Computed values

Within GGA-PBEsol, K2TlGaTe4 (space group I-42m) is found to have a density of 5.52 g/cm³.
Ba5Sb2Te5F6 (space group Pm) was studied in rev-vdW-DF2, where its density equals 5.54 g/cm³ and its energy above competing phases equals 25 meV/atom.
Within r2SCAN+rVV10, Ge3As4 (space group P-43m) is found to have a density of 5.35 g/cm³ and a cohesive energy of 3.50 eV/atom.
Ti2O2F (space group I4/mmm) was studied in r²SCAN, where its density equals 4.70 g/cm³, its energy above competing phases equals 72 meV/atom and its states at Fermi level equals 0.48 per eV per atom.
TlInSn2S4 (space group P2/m) was studied in r2SCAN+rVV10, where its density equals 6.04 g/cm³, its cohesive energy equals 3.48 eV/atom and its states at Fermi level equals 0.406 per eV per atom.
Ta8Nb (space group I4/mmm) was studied in r²SCAN, where its density equals 15.76 g/cm³, its cohesive energy equals 7.79 eV/atom and its states at Fermi level equals 1.30 per eV per atom.
Na6SnSb (space group P-6m2) was studied in r²SCAN, where its density equals 2.61 g/cm³, its energy above competing phases equals 32 meV/atom, its cohesive energy equals 1.90 eV/atom and its states at Fermi level equals 0.37 per eV per atom.
Within r²SCAN, MgAuGa (space group P-62m) is found to have a density of 9.11 g/cm³, an energy above competing phases of -34 meV/atom, a cohesive energy of 3.10 eV/atom and a states at Fermi level of 0.27 per eV per atom.
BiCr3S6 (space group C2/m) was studied in r2SCAN+rVV10, where its density equals 4.51 g/cm³, its energy above competing phases equals 35 meV/atom and its cohesive energy equals 4.10 eV/atom.
TmAg2AsSe4 (space group P2) was studied in r²SCAN, where its density equals 6.73 g/cm³ and its energy above competing phases equals 52 meV/atom.
Within GGA-PBE, LuO(OH) (lutetium oxyhydroxide) (space group P21/m) is found to have a density of 8.10 g/cm³, an energy above competing phases of 6 meV/atom and a cohesive energy of 5.76 eV/atom.
La6Ge2I7 (space group C2/m) was studied in r2SCAN+rVV10, where its density equals 5.44 g/cm³, its energy above competing phases equals 8 meV/atom, its cohesive energy equals 4.45 eV/atom and its states at Fermi level equals 0.34 per eV per atom.
Within r²SCAN, TiBH (space group P63/mmc) is found to have a density of 4.23 g/cm³, an energy above competing phases of 18 meV/atom, a cohesive energy of 5.22 eV/atom and a states at Fermi level of 0.17 per eV per atom.
RbTl3IBr3 (space group Pm-3m) was studied in r2SCAN+rVV10, where its density equals 5.73 g/cm³ and its cohesive energy equals 2.84 eV/atom.
Within r²SCAN, Li2In3Al (space group Pmma) is found to have a density of 5.11 g/cm³, an energy above competing phases of 80 meV/atom, a cohesive energy of 2.51 eV/atom and a states at Fermi level of 0.28 per eV per atom.
YPd2Al (space group Fm-3m) was studied in GGA-PBEsol, where its density equals 7.81 g/cm³ and its states at Fermi level equals 0.50 per eV per atom.
demicheleite-(Cl) (bismuth sulfide chloride) (space group Pnma) was studied in r2SCAN+rVV10, where its density equals 5.95 g/cm³, its energy above competing phases equals -36 meV/atom and its cohesive energy equals 3.14 eV/atom. In the lab, it shows a density of 6.04 g/cm³ (298 K, X-ray).
Na2TeO3 (space group P21/c) was studied in r2SCAN+rVV10, where its density equals 4.37 g/cm³, its energy above competing phases equals -55 meV/atom and its cohesive energy equals 3.89 eV/atom.
Within r²SCAN, GeB2O5 (space group Pna21) is found to have a density of 2.89 g/cm³, an energy above competing phases of 44 meV/atom and a cohesive energy of 6.04 eV/atom.
Li19Nb3Rh2Te5 (space group P4mm) was studied in r²SCAN, where its density equals 3.46 g/cm³, its energy above competing phases equals 35 meV/atom, its cohesive energy equals 3.12 eV/atom and its states at Fermi level equals 0.28 per eV per atom.
Within r²SCAN, Ni2Al2Ge (space group P-3m1) is found to have a density of 6.00 g/cm³, a cohesive energy of 4.54 eV/atom and a states at Fermi level of 0.244 per eV per atom.
pyrochlore lutetium titanate was studied in r²SCAN, where its density equals 7.41 g/cm³, its energy above competing phases equals 19 meV/atom and its cohesive energy equals 7.04 eV/atom. In experiments on it, the density is 7290 kg/m³.
Within r²SCAN, TcH (space group Fm-3m) is found to have a density of 10.27 g/cm³, an energy above competing phases of 75 meV/atom and a states at Fermi level of 0.42 per eV per atom.
rock-salt lead(II) selenide (space group Fm-3m) was studied in r2SCAN+rVV10, where its density equals 8.21 g/cm³, its energy above competing phases equals -357 meV/atom and its cohesive energy equals 3.57 eV/atom. Experimentally, PbSe (Fm-3m) has a density of 8.284 g/cm³ (clausthalite, single crystal) and a cohesive energy of 523 kJ/mol (heats of formation).
Li2BeAs (space group P4/nmm) was studied in r²SCAN, where its density equals 2.44 g/cm³, its energy above competing phases equals 381 meV/atom, its cohesive energy equals 2.70 eV/atom and its states at Fermi level equals 0.19 per eV per atom.
SrPtSb-type BaPtAs was studied in GGA-PBEsol, where its density equals 8.94 g/cm³ and its states at Fermi level equals 0.64 per eV per atom.
Within r²SCAN, Ca3Pd4Ge4 (space group I-43m) is found to have a density of 6.10 g/cm³, a cohesive energy of 4.17 eV/atom and a states at Fermi level of 0.466 per eV per atom.
LiIn2SbO6 (space group Pmn21) was studied in r²SCAN, where its density equals 6.18 g/cm³, its energy above competing phases equals -13 meV/atom and its cohesive energy equals 4.46 eV/atom.
Within GGA-PBEsol, CaHg2Zn3 (space group P6/mmm) is found to have a density of 8.99 g/cm³ and a states at Fermi level of 0.40 per eV per atom.
Within r2SCAN+rVV10, AgAu3O6 (space group I41/a) is found to have a density of 10.14 g/cm³, an energy above competing phases of 104 meV/atom and a cohesive energy of 3.27 eV/atom.
CuAlCl4 (space group P-42c) was studied in optB86b-vdW, where its density equals 2.72 g/cm³ and its energy above competing phases equals 14 meV/atom.
Li3Mg2Co3O8 (space group R-3m) was studied in r2SCAN+rVV10, where its density equals 4.73 g/cm³, its energy above competing phases equals 8 meV/atom and its cohesive energy equals 4.99 eV/atom.